DFT results

Formula; Space group; Case; Theory; Remark; Result
alpha-As2Te3; -; -; DFT (LDA); -; lowest optical phonon frequency at Γ (imaginary shown as negative) 47.05 cm⁻¹
tetragonal Hf2LiIn; P4/mmm; -; PET-OMat-S (machine-learned potential); -; lowest optical phonon frequency at Γ (imaginary shown as negative) 87.06 cm⁻¹
rhombohedral Al5P2As2Bi; R3m; ε_biax = -1.5% in the (0001) plane; PET-OMAD-S (machine-learned potential); -; lowest optical phonon frequency at Γ (imaginary shown as negative) 34.98 cm⁻¹
rhombohedral In3Ga2P2Sb3; R3m; -; DFT-r2SCAN; doubtful: differences from other cells or methods may come from unequal k-meshes, smearings or other settings; lowest optical phonon frequency at Γ (imaginary shown as negative) 27.76 cm⁻¹
MgCd2Hg2Te5; R3m; +2% biaxial strain in the (0001) plane; DFT-r2SCAN; -; lowest optical phonon frequency at Γ (imaginary shown as negative) 16.83 cm⁻¹
trigonal BiGaSeO6; P312; in the BiGaTeO6 lattice; DFT-PBEsol; -; "lowest optical phonon frequency at Γ (imaginary shown as negative) 62.31 cm⁻¹; ε_∞ (isotropic average) 5.975; isotropically averaged refractive index n(λ → ∞) 2.444; optical birefringence (extraordinary minus ordinary) 0.018"
tetragonal PbSi6C7; I-4m2; -; DFT-r2SCAN; -; "lowest optical phonon frequency at Γ (imaginary shown as negative) 90.26 cm⁻¹; lattice thermal conductivity (κ_xx + κ_yy + κ_zz)/3 at 300 K 144.5 W/mK; phonon thermal conductivity κ_ph in the plane normal to c at 300 K 195.8 W/mK; κ_l,avg (300 K, no isotope scattering) 158.0 W/mK"
In2B5Sb7; R3m; -; MACE-MPA-0 (machine-learned potential); -; lowest optical phonon frequency at Γ (imaginary shown as negative) 11.78 cm⁻¹
monoclinic wolframite-type CuWO4; -; -; PET-OMat-S (machine-learned potential); not the ground state; lowest optical phonon frequency at Γ (imaginary shown as negative) 94.03 cm⁻¹
hexagonal NbS; P-6m2; ε_biax = -2% in the (10-10) plane; DFT-HSE06; -; lowest optical phonon frequency at Γ (imaginary shown as negative) 390.9 cm⁻¹
cubic SrCaZnGa; F-43m; -; DFT (LDA); -; lowest optical phonon frequency at Γ (imaginary shown as negative) 77.11 cm⁻¹
orthorhombic V6B3C; Amm2; in the Mo6B3C lattice; DFT-r2SCAN; -; lowest optical phonon frequency at Γ (imaginary shown as negative) 189.6 cm⁻¹
cubic Ir3In; Pm-3m; in the Pt3In lattice; DFT-r2SCAN; -; lowest optical phonon frequency at Γ (imaginary shown as negative) 69.60 cm⁻¹
rhombohedral GeSi6C; R3m; -; DFT-r2SCAN; -; lowest optical phonon frequency at Γ (imaginary shown as negative) 91.30 cm⁻¹
rock-salt ZnO; Fm-3m; +1% uniaxial strain along [001], other dimensions held; DFT-PBEsol; -; lowest optical phonon frequency at Γ (imaginary shown as negative) 200.5 cm⁻¹
monoclinic Bi2Te2O7; C2/m; -; MACE-MPA-0 (machine-learned potential); -; lowest optical phonon frequency at Γ (imaginary shown as negative) -75.06 cm⁻¹